First-principles data

EtCpH adsorbed on Al/Ru-terminated RuAl(110), EtCpH: 1-ethylcyclopentadiene by rev-vdW-DF2 (remark: this method missed its lab check) => adsorption energy (negative if bound) -2.18 eV, formation energy (against CH4(g) and H2(g)) 4.93 eV
clean Ge(100)-p(2×2) surface with asymmetric dimers, C atom (in C9H24HfN3; bonded to 3 H and N; one of 3 alike) of the adsorbed product of the step Hf(NEtMe)4 → Hf(NEtMe)3* + NEtMe*, adsorbed at a surface density of 0.78 × 10¹⁴ per cm² by PBEsol ΔSCF on r2SCAN+rVV10 geometries (remark: not checked against measurements; the product may have lower forms) => core-level C 1s binding-energy shift (relative to C bonded to 3 H and N in gaseous Hf(NEtMe)4, a mean over 4 such atoms) -0.34 eV
rhombohedral ZnInGaO$_4$ (#160), Ag at the Zn position, ordered host, defect charge +1, defect density 1E20/cm³, carrier scattering of phonons omitted, direction-averaged by PBEsol (partly with r2SCAN force constants) + T-matrix and Boltzmann transport (remark: the same calculation in r2SCAN missed its lab check on dopants that give free carriers; the defect's scattering is probably a little low; the real, disordered material conducts heat much less well) => lattice thermal conductivity at 300 K (free paths limited by boundaries to 20 nm) 4.63 W/(m K), lattice thermal conductivity at 300 K (free paths limited by boundaries to 100 nm) 7.52 W/(m K), lattice thermal conductivity at 300 K (free paths limited by boundaries to 1000 nm) 12.1 W/(m K)
hexagonal Ti$_2$AlN (#194), vacancy-mediated Mn diffusion, substituting for Al, as a complex with a vacant Al site by PBEsol on r2SCAN geometries (remark: the same calculation in r2SCAN missed its lab check; diffusion in real samples may be far faster) => activation energy of diffusion with equilibrium vacancies (against bulk Al) 4.00 eV
MoH2(EtCp)2 adsorbed on Mo(110) precovered with 9.1 O per nm², 1.75 nm² cell by rev-vdW-DF2 (remark: an adsorbate's ring lies on the surface, and has nearly left its metal) => shortest bond from adsorbate Mo to surface Mo 2.54 Å, shortest bond from adsorbate C to surface Mo 2.12 Å, shortest bond from adsorbate H to surface Mo 1.89 Å, longest C-C bond length within the adsorbate 1.54 Å, longest Mo-C bond length within the adsorbate 2.47 Å, longest Mo-H bond length within the adsorbate 2.16 Å
missing O atom with H added, near the boundary of amorphous HfO$_2$ on amorphous SiO$_2$, at a depth of 5.5 Å in amorphous SiO$_2$ from interface 1 by HSE06 (remark: one site in one model; a metastable level; this method missed its lab check) => transition level above valence band of amorphous HfO2 (+1/0) 4.42 eV
a-In-Ga-O (cation ratio In:Ga = 2:1), In atom (bonded to 5 O; 3.84 Å from the defect) at an O vacancy (charge 0; the missing O was bonded to 2 In and 2 Ga; nearest metals Ga at 1.6 Å, In at 2.1 Å, Ga at 2.2 Å, In at 2.4 Å and Ga at 3.4 Å) by LAK on r2SCAN geometries (remark: such values missed their lab check, which had only other elements; a learned potential made the glass; the structure isn't a minimum in HSE06) => quadrupole coupling C_Q of ¹¹⁵In 139 MHz
lutetium-doped ZrO$_2$ in the polar Pca2_1 phase, Lu on 6.25% of cation sites with compensating V_O on 1.56% of O sites, uniform switching through the tetragonal structure, (111) film, ε$_{biax}$ = 0%, one quasirandom Zr$_{30}$Lu$_2$O$_{63}$ cell by r2SCAN+rVV10 => volume per cation site (at the transition state) 34.09 Å³, theoretical band gap (at the transition state) 4.12 eV